With r²SCAN, we obtain for melt-quenched amorphous Al–Mg–Si–O (22.6 at.% Al, 9.7 at.% Mg, 8.1 at.% Si and 59.7 at.% O) (remark: a learned potential made the glass) a static relative permittivity ε_r of 7.82.
Calculations on melt-quenched amorphous In–Zn–Ge–O (14.6 at.% In, 14.6 at.% Zn, 11.4 at.% Ge and 59.3 at.% O) with r²SCAN (remark: a learned potential made the glass) yield a static relative permittivity ε_r of 13.0.
With r²SCAN, we obtain for melt-quenched amorphous Si–Mg–Zr–O (21.2 at.% Si, 9.9 at.% Mg, 5.5 at.% Zr and 63.4 at.% O) (remark: a learned potential made the glass) a static relative permittivity ε_r of 7.54.
Calculations on amorphous La50Ti50 oxide with r²SCAN (remark: a learned potential made the glass) yield a static relative permittivity ε_r of 23.9.
With r²SCAN, we obtain for melt-quenched amorphous Si–La–B–O–N (21.5 at.% Si, 16 at.% La, 2.4 at.% B, 39.1 at.% O and 21 at.% N) (remark: a learned potential made the glass) a static relative permittivity ε_r of 15.9.
With r²SCAN, we obtain for melt-quenched amorphous B–Zn–Si–P–O (15.4 at.% B, 11.9 at.% Zn, 10.3 at.% Si, 2 at.% P and 60.5 at.% O) (remark: a learned potential made the glass) a static relative permittivity ε_r of 5.93.
With r²SCAN, we obtain for amorphous Al50Si28P12B10 oxide (remark: a learned potential made the glass) a static relative permittivity ε_r of 4.94.
Calculations on amorphous Zn44Ge30W20Sn6 oxide with r²SCAN (remark: a learned potential made the glass) yield a static relative permittivity ε_r of 10.6.
With r²SCAN, we obtain for melt-quenched amorphous Zr–Pb–Ti–O (19.2 at.% Zr, 15.4 at.% Pb, 3.8 at.% Ti and 61.5 at.% O) (remark: a learned potential made the glass) a static relative permittivity ε_r of 25.4.
With r²SCAN, we obtain for melt-quenched amorphous Si–Y–Al–O–N (33.1 at.% Si, 2.2 at.% Y, 1.9 at.% Al, 44 at.% O and 18.9 at.% N) (remark: a learned potential made the glass) a static relative permittivity ε_r of 6.24.
With r²SCAN, we obtain for melt-quenched amorphous La–Ta–Hf–O (23 at.% La, 10.3 at.% Ta, 2.1 at.% Hf and 64.5 at.% O) (remark: a learned potential made the glass) a static relative permittivity ε_r of 22.9.
With r²SCAN, we obtain for melt-quenched amorphous GeSe (atomic ratio Ge:Se = 33:67) (remark: a learned potential made the glass) a static relative permittivity ε_r of 8.45.